compound, case, method, remark, "log10(θ) at adsorption-desorption equilibrium for the intact molecule, 250 °C, reactions ignored"
"SiOCH model surface of methylated a-SiO2 (2.8 Si-CH3/nm², 1.4 OH/nm²)", "bis(ethylcyclopentadienyl)ruthenium adsorbed on a full inhibitor layer of hexamethyldisilazane (bound by SiMe3(NHSiMe3) + H* → SiC3H9* + SiC3H11N; 0.7 per nm²), A = 1.45 nm², P = 10 Pa", transition-state theory on optB88-vdW//r2SCAN+rVV10, not checked against measurements; one patch of a glass that a learned potential made; the slab may have a lower form; with estimated vibrations, -5.9
a-Si3N4 slab terminated by NH2 (4.3 nm⁻²) and NH (4.3 nm⁻²), "pentakis(dimethylamido)tantalum adsorbed, A = 1.16 nm², P = 10 Pa", transition-state theory on HSE06-D3(BJ)//r2SCAN+rVV10, not checked against measurements; one patch of a glass that a learned potential made; the slab has a lower form, -4.9